Calculated properties

According to r2SCAN+rVV10, rhombohedral BiSbAs2 (space group R3m, no. 160) has a ΔE_f of 0.01 eV/atom.

At the DFT (r2SCAN) level, a chemically disordered alloy of La(CuxPd1−x)2Si2 (x = 0.75) (space group I4/mmm, no. 139) shows an average Cu–Si nearest-neighbor distance of 2.44 Å and an average Pd–Si nearest-neighbor distance of 2.47 Å.